Simulation summary

At the HSE06 level, a neutral Sc-on-Al antisite in ScTiCu4Al2 (space group Fddd) (32-atom cell) shows an average DOS within approximately ±0.4 eV of the Fermi level of 0.280 states/eV per atom.